Computed values

Crystal & Symmetry & Functional & Result \\
\hline
Sr3AsN & Imma & HSE & calculated least direct gap 1.48 eV; calculated band gap with spin-orbit coupling 1.48 eV \\
orthorhombic CuKNpS3 & Cmcm & HSE & calculated least direct gap 2.00 eV \\